First-principles data

Calculations on Ca₃GdNiO₆ (space group R-3c, #167) with PBE+U yield a magnetization M of 0.73 μ_B/atom.
With LDA, we obtain for MnPS₃ (manganese thiophosphate) (space group C2/m, #12) ((001) biaxial strain, ε = -3%) a magnetization M of 0.00 μ_B/atom.